Simulation summary

Within MACE-MPA-0 (machine-learned potential), ZrPd3Si5 (space group Imm2) (remark: without LO-TO splitting) is found to have a highest zone-center phonon frequency of 296 cm⁻¹.

Within r²SCAN, Zr2WRu3Si3 (space group Amm2) (-3% biaxial strain in the (001) plane) is found to have a density of states within about 0.2 eV of the Fermi level of 0.496 states/eV per atom, an energy relative to the unstrained cell of 35.22 meV/atom and a mean in-plane stress, positive in tension of -13.00 GPa.

Cs2PdHg2Cl8 (space group C2/m, monoclinic) was studied in GGA-PBEsol, where its calculated band gap equals 1.88 eV.

Within PET-OMAD-S (machine-learned potential), Pd4CuAu (space group C2/m, monoclinic) is found to have a bulk modulus of 182 GPa.

Within optB88-vdW, Hg2ZnSb2 (space group P3m1, trigonal) is found to have a density of states within about 0.2 eV of the Fermi level of 0.356 states/eV per atom.

A15 V3Sn (under biaxial strain of -1% in the (111) plane) was studied in r²SCAN-L (remark: doubtful: the average over energy may be far from the value at the Fermi level itself, and can even change the other way), where its density of states within about 0.2 eV of the Fermi level equals 1.498 states/eV per atom.

Mo2V2C3 (space group R3m, rhombohedral) was studied in revTPSS (remark: doubtful: it includes the strain energy of another functional's geometry), where its formation energy equals -0.36 eV per atom.

BaGeSi (space group P213, cubic) was studied in HSE, where its calculated band gap equals 0.44 eV.

Within r²SCAN, Ni3S (space group C2/m, monoclinic) (shear strain of +1.8% between the [010] and [100] directions) is found to have a calculated band gap of 0.00 eV.

Within PET-OMat-S (machine-learned potential), WCo3Si4 (space group R3) is found to have an elastic constant C44 of 86.76 GPa, a Poisson's ratio (Hill average) of 0.308, a longitudinal speed of sound in a polycrystal of 6.096 km/s, a transverse speed of sound in a polycrystal of 3.210 km/s and an elastic Debye temperature of 464.2 K.

Mg3PdAu5Zn3 (space group Imm2, orthorhombic) (uniaxial [100] strain of +1.5%, laterally clamped) was studied in r²SCAN, where its mean distance to the nearest neighbour equals 2.723 Å, its shortest distance from Pd to its first shell of neighbours equals 2.701 Å and its longest distance from Pd to its first shell of neighbours equals 2.773 Å.

Within mBEEF, Sr2Pt3AuGa4 (space group P-4m2, tetragonal) (+2% biaxial strain in (001), no Poisson relaxation) is found to have a density of states within about 0.2 eV of the Fermi level of 0.455 states/eV per atom.

Within GGA-PBEsol, BaCaIr3Rh (space group R-3m, rhombohedral) is found to have a volume of 18.6 Å³ per atom.

Within MACE-MPA-0 (machine-learned potential), Fe2PtNi9 (space group P4/mmm, tetragonal) is found to have a shear modulus (Hill average) of 97.30 GPa, a Young's modulus (Hill average) of 253.2 GPa, an elastic constant C11 of 293.1 GPa, an elastic constant C12 of 172.3 GPa, an elastic constant C13 of 168.7 GPa and an elastic constant C33 of 303.6 GPa.

Within HSE, MoPdNi2Ge2 (space group P4mm, tetragonal) (shear strain of +5.4% between the [110] and [001] directions) is found to have a density of states within about 0.2 eV of the Fermi level of 0.410 states/eV per atom.

Within RPA@r²SCAN, GaSF (space group Amm2) is found to have a formation energy of -1.46 eV per atom.